ZrTaO4 [P-1]
functional: r2SCAN meta-GGA
DOS near E$_F$ (about ±0.4 eV): 0.471 states/eV per atom

Ni$_2$InBi [P-6m2], germanium substitutional on bismuth (Ge$_{\mathrm{Bi}}$) (site 1 of 2), on 1 of 9 sublattice sites
functional: DFT (PBEsol)
DOS near E$_F$ (about ±0.4 eV): 0.637 states/eV per atom

Sr$_2$Ag$_3$Au$_3$Ga$_8$ [Immm]
functional: mBEEF
DOS near E$_F$ (about ±0.4 eV): 0.356 states/eV per atom

BaPt$_3$Ni$_2$ [P6/mmm]
functional: DFT (PBEsol)
DOS near E$_F$ (about ±0.4 eV): 1.040 states/eV per atom

Ir2Ga [P2/m]
functional: vdW-DF2
DOS near E$_F$ (about ±0.4 eV): 0.573 states/eV per atom

Sc$_4$MoAl$_3$ [Fmmm]
functional: DFT (PBEsol)
remark: doubtful: the average over energy may be far from the value at the Fermi level itself, and can even change the other way
DOS near E$_F$ (about ±0.4 eV): 0.685 states/eV per atom

W$_2$Mo$_2$Ru$_{10}$AgIr [Imm2]
functional: BEEF-vdW
DOS near E$_F$ (about ±0.4 eV): 0.778 states/eV per atom

Nb$_2$Rh$_9$Zn [P4/mmm]
functional: DFT (PBEsol)
DOS near E$_F$ (about ±0.4 eV): 0.855 states/eV per atom
G$_H$: 134.0 GPa
VRH Young's modulus: 343.5 GPa
second-order elastic constant C$_{11}$: 391.5 GPa
second-order elastic constant C$_{12}$: 197.0 GPa
second-order elastic constant C$_{13}$: 202.8 GPa

FeBi2O6 [P42/mnm]
functional: GAM
DOS near E$_F$ (about ±0.4 eV): 0.216 states/eV per atom
near-E$_F$ spin polarization: -57.23 %
highest spin magnetic moment among all atomic sites: 3.862 Bohr magnetons

Ta$_2$IrAl$_3$ [P6$_3$/mmc]
functional: BEEF-vdW
DOS near E$_F$ (about ±0.4 eV): 0.523 states/eV per atom

D022 MoNi$_3$ [I4/mmm], neutral vacant nickel site (Va$_{\mathrm{Ni}}$) (site 1 of 2), 36-atom simulation cell
functional: DFT (PBEsol)
DOS near E$_F$ (about ±0.4 eV): 0.824 states/eV per atom

CrIn2Se4 [Imma], neutral Cr-on-In antisite (6-fold site), 28-atom cell
functional: r2SCAN meta-GGA
DOS near E$_F$ (about ±0.4 eV): 0.311 states/eV per atom
near-E$_F$ spin polarization: 52.71 %
net spin magnetic moment per cell: 18.11 Bohr magnetons
highest spin magnetic moment among all atomic sites: 3.508 Bohr magnetons

BaGa$_4$ [I4/mmm], lead substitutional on gallium (Pb$_{\mathrm{Ga}}$) (4-fold site), on 1 of 20 sublattice sites
functional: DFT (PBEsol)
DOS near E$_F$ (about ±0.4 eV): 0.270 states/eV per atom

Zn2SnAs3 [Cc], neutral Zn vacancy (site 1 of 2), 36-atom cell
functional: r2SCAN+rVV10
DOS near E$_F$ (about ±0.4 eV): 0.248 states/eV per atom

Pt$_3$Cu$_2$Al$_{10}$ [I4/mmm], neutral hydrogen interstitial defect (H$_{\mathrm{i}}$), 30-atom simulation cell
functional: r2SCAN-L
DOS near E$_F$ (about ±0.4 eV): 0.340 states/eV per atom

ScHf$_3$Zn$_8$ [P3m1], neutral vacant zinc site (Va$_{\mathrm{Zn}}$) (site 2 of 4), 36-atom simulation cell
functional: r2SCAN meta-GGA
DOS near E$_F$ (about ±0.4 eV): 0.817 states/eV per atom

In$_4$Sn$_4$Bi$_3$Sb [P-43m]
functional: HSEsol
remark: doubtful
DOS near E$_F$ (about ±0.4 eV): 0.226 states/eV per atom

ordered Sr$_{0.75}$Ca$_{0.25}$Ag [P4/mmm], lead substitutional on silver (Pb$_{\mathrm{Ag}}$), on 1 of 16 sublattice sites
functional: r2SCAN meta-GGA
DOS near E$_F$ (about ±0.4 eV): 0.628 states/eV per atom

Sr$_3$Cu$_2$Fe$_2$As$_4$ [P-3m1], neutral vacant strontium site (Va$_{\mathrm{Sr}}$) (next to 6 As, 3 Cu and 3 Fe), 33-atom simulation cell
functional: r2SCAN meta-GGA
DOS near E$_F$ (about ±0.4 eV): 0.351 states/eV per atom
near-E$_F$ spin polarization: -15.01 %
net spin magnetic moment per cell: 20.41 Bohr magnetons
highest spin magnetic moment among all atomic sites: 3.215 Bohr magnetons

MgRhCoSi [F-43m]
functional: MS-B86bl
DOS near E$_F$ (about ±0.4 eV): 0.420 states/eV per atom

Ni3Ti-type TiPt$_3$, copper substitutional on titanium (Cu$_{\mathrm{Ti}}$) (site 2 of 2), on 1 of 8 sublattice sites
functional: DFT (PBEsol)
DOS near E$_F$ (about ±0.4 eV): 0.536 states/eV per atom

ZrNi$_4$Ga [F-43m], neutral vacant gallium site (Va$_{\mathrm{Ga}}$), 24-atom simulation cell
functional: SCAN
DOS near E$_F$ (about ±0.4 eV): 0.790 states/eV per atom

Mn4IrCoSi2 [P-4m2], Fe substituting for Ir, 1 in 4
functional: r2SCAN meta-GGA
remark: doubtful
DOS near E$_F$ (about ±0.4 eV): 0.492 states/eV per atom
near-E$_F$ spin polarization: 81.55 %
net spin magnetic moment per cell: 23 Bohr magnetons
highest spin magnetic moment among all atomic sites: 3.244 Bohr magnetons

TiSb [P213]
functional: DFT-LDA
DOS near E$_F$ (about ±0.4 eV): 0.649 states/eV per atom

Mo$_5$Ag$_2$ [I4/mmm], neutral vacant silver site (Va$_{\mathrm{Ag}}$), 35-atom simulation cell
functional: DFT (PBEsol)
DOS near E$_F$ (about ±0.4 eV): 0.736 states/eV per atom

titanium trialuminide (TiAl$_3$) [I4/mmm]
functional: r2SCAN meta-GGA
DOS near E$_F$ (about ±0.4 eV): 0.356 states/eV per atom

Pd$_4$CuIn [C2/m]
functional: HISS
DOS near E$_F$ (about ±0.4 eV): 0.244 states/eV per atom

Pd$_2$Ge [P31m], arsenic substitutional on palladium (As$_{\mathrm{Pd}}$) (11-fold site), on 1 of 18 sublattice sites
functional: MS-B86bl
DOS near E$_F$ (about ±0.4 eV): 0.233 states/eV per atom

TiAu$_4$ [C2/m], lithium substitutional on gold (Li$_{\mathrm{Au}}$), on 1 of 24 sublattice sites
functional: r2SCAN meta-GGA
remark: doubtful: the average over energy may be far from the value at the Fermi level itself, and can even change the other way
DOS near E$_F$ (about ±0.4 eV): 0.647 states/eV per atom

Hf2Zr3TiFeSe2 [Cm, #8]
functional: HSEsol
DOS near E$_F$ (about ±0.4 eV): 0.488 states/eV per atom

RhBiS$_2$ [R-3m], neutral sulfur-on-rhodium antisite defect (S$_{\mathrm{Rh}}$), 28-atom simulation cell
functional: HSE06 hybrid DFT
DOS near E$_F$ (about ±0.4 eV): 0.157 states/eV per atom

Nb$_6$NiAu [Pm-3], platinum substitutional on nickel (Pt$_{\mathrm{Ni}}$), on 1 of 4 sublattice sites
functional: DFT-LDA
DOS near E$_F$ (about ±0.4 eV): 1.151 states/eV per atom